First-principles data

| crystal | symmetry | system | theory | remark | energy relative to the P1 structure [meV/atom] |
|---|---|---|---|---|---|
| GeSi7 | Cm | started as Cm | DFT (PBE) | doubtful: it includes the strain energy of another functional's geometry | -0.14 |
| hexagonal tungsten trioxide | #191 | - | DFT (PBE) | - | -4.44 |
| β-quartz silica | - | - | DFT (LDA) | doubtful: it includes the strain energy of another functional's geometry | -37.17 |
| rhombohedral potassium iodate | - | R3 starting geometry | SevenNet-0 (machine-learned potential) | doubtful | 5.89 |